DFT results

crystal, symmetry, case, theory, remark, formation energy [eV]
In4TeSe2S, Pm, "neutral O interstitial, 32-atom cell, from the pure elements", r2SCAN+D3(BJ)-ATM, -, -1.7
Y₂Ir₃NiAl₄, P4̄m2, "neutral antisite Ni on the Y sublattice, 30-site supercell, all Δμ = 0 relative to the elemental phases", r2SCAN+rVV10, doubtful: it includes the strain energy of another functional's geometry, 4.0
CoFe, P4mm, "neutral Co vacancy defect (site 3 of 4), 32-atom supercell, Co-rich conditions", r2SCAN meta-GGA, -, 2.1
FeNiSb₆, C2/m, "neutral native Sb interstitial, 32-site supercell, all Δμ = 0 relative to the elemental phases", vdW-DF2, doubtful: it includes the strain energy of another functional's geometry, 2.9
Mg₂Cd₄SeTe₅, Pmm2, "neutral Cd vacancy defect (site 3 of 4), 24-site supercell, all Δμ = 0 relative to the elemental phases", SevenNet-l3i5 (machine-learned potential), -, 2.0
Na₃VBr₆, C2, "neutral Br vacancy defect (site 2 of 3), 30-site supercell, all Δμ = 0 relative to the elemental phases", r2SCAN meta-GGA, -, 2.0
Mg₂GaGe, P2₁/m, "neutral Ge vacancy defect, 32-site supercell, all Δμ = 0 relative to the elemental phases", HSE06 hybrid DFT, doubtful: it includes the strain energy of another functional's geometry, 1.0
Ni₂Zn₃Sn₂, P6₃/mmc, "neutral Ni vacancy defect (8-fold site), 42-site supercell, all Δμ = 0 relative to the elemental phases", HSE06 hybrid DFT, doubtful: it includes the strain energy of another functional's geometry, 1.6
Sc₈Ta, I4/mmm, "neutral native Sc interstitial, 27-atom supercell, Ta-rich conditions", PET-OMat-S (machine-learned potential), -, 2.5
In3GaS4Te2, Cm, "neutral Te-on-S antisite (site 2 of 4), 30-atom cell, from the pure elements", HSE06 hybrid DFT, doubtful: it includes the strain energy of another functional's geometry, 0.5
Ga₂AlNP₂, Cm, "neutral native P interstitial, 36-site supercell, all Δμ = 0 relative to the elemental phases", PET-MAD-S 1.6 (machine-learned potential), -, -1.9
Hf₅Fe₂Au, I4/mcm, "neutral Au vacancy defect, 32-site supercell, all Δμ = 0 relative to the elemental phases", LAK, doubtful: it includes the strain energy of another functional's geometry, 2.3
Ba₃Sc₂O₇, I4/mmm, "neutral Ba vacancy defect (9-fold site), 60-site supercell, all Δμ = 0 relative to the elemental phases", AM05, doubtful: it includes the strain energy of another functional's geometry, 8.7
YGaAl₆N₈, P4̄2m, "neutral N vacancy defect (next to 3 Al and 1 Ga), 32-site supercell, all Δμ = 0 relative to the elemental phases", DFT-LDA, doubtful: it includes the strain energy of another functional's geometry, 5.9
TiAu₂Sn, P4/mmm, "neutral antisite Ti on the Au sublattice, 32-site supercell, all Δμ = 0 relative to the elemental phases", DFT (PBEsol), -, -0.4
La₆Sb₂AsTe₃, P1̄, "neutral antisite As on the Sb sublattice, 36-site supercell, all Δμ = 0 relative to the elemental phases", DFT (PBEsol), -, -0.6
Sc₆As₃PS₂, C2/m, "neutral native Sc interstitial, 36-site supercell, all Δμ = 0 relative to the elemental phases", DFT (PBEsol), -, 4.3
Ti₂ZnAl, P4/mmm, "neutral antisite Ti on the Zn sublattice, 32-site supercell, all Δμ = 0 relative to the elemental phases", DFT-LDA, doubtful: it includes the strain energy of another functional's geometry, 0.7
Sc₄C₂SbP, P6̄m2, "neutral antisite Sb on the P sublattice, 32-site supercell, all Δμ = 0 relative to the elemental phases", r2SCAN+SOC, -, 1.4
Mg₅PdZn₂, Fmmm, "neutral Mg vacancy defect (6-fold site), 32-site supercell, all Δμ = 0 relative to the elemental phases", DFT-LDA, -, 0.6
NpPd₃, Pm3̄m, "neutral native Pd interstitial, 32-atom supercell, Pd-rich conditions", DFT (PBEsol), -, 1.3
Hf3Zr3CN5, Pmm2, "neutral N vacancy (site 5 of 5), 24-atom cell, from the pure elements", optB88-vdW, doubtful: it includes the strain energy of another functional's geometry, 3.8
ordered Cd₀.₂₅Zn₀.₇₅Te, R3m, "neutral Te vacancy defect (site 1 of 4), 32-site supercell, all Δμ = 0 relative to the elemental phases", r2SCAN+D3(BJ)-ATM+SOC, doubtful: it includes the strain energy of another functional's geometry, 3.3
Mg₂ZrRh, C2/m, "neutral Rh vacancy defect, 32-site supercell, all Δμ = 0 relative to the elemental phases", r2SCAN+rVV10, -, 2.4
TaIrRh, P63/mmc, "neutral Ir vacancy, 36-atom cell, from the pure elements", r2SCAN meta-GGA, -, 2.5
CsAgAu₂Se₂, C2/m, "neutral Cs vacancy defect, 36-site supercell, all Δμ = 0 relative to the elemental phases", DFT (PBEsol), -, 3.1
Fe5Co6Si, Immm, "neutral Co vacancy (14-fold site), 24-atom cell, from the pure elements", PET-OMat-S (machine-learned potential), -, 1.5
LaRhPd₂Al₄, R3̄m, "neutral La vacancy defect, 32-site supercell, all Δμ = 0 relative to the elemental phases", r2SCAN+SOC, -, 3.6
Sr2Pd4SnSb3, P-4m2, "neutral Sr interstitial, 30-atom cell, from the pure elements", rMS-RPBEl, doubtful: it includes the strain energy of another functional's geometry, 2.9
SrPdMnGe2, I-4m2, "neutral Mn-on-Pd antisite, 25-atom cell, from the pure elements", vdW-DF-C09, doubtful: it includes the strain energy of another functional's geometry, 1.6
ordered Ta₀.₇₅Nb₀.₂₅W, Pmmm, "neutral antisite Nb on the Ta sublattice (site 1 of 2), 32-site supercell, all Δμ = 0 relative to the elemental phases", r2SCAN meta-GGA, -, 0.1
Hg3ZrS2Cl6, P21/c, "neutral Zr vacancy, 48-atom cell, from the pure elements", DFT (PBEsol), "doubtful: the cell, or its vacuum, may be too small for this result", 11.4